Computed values

| Formula | Space group | Functional | Result |
|---|---|---|---|
| orthorhombic Ga2NiLu | Cmcm, #63 | GGA-PBEsol | ΔEf -0.7 eV per atom |
| monoclinic SrGeN2 | P2_1/c, #14 | HSE | calculated minimum direct energy gap 4.021 eV |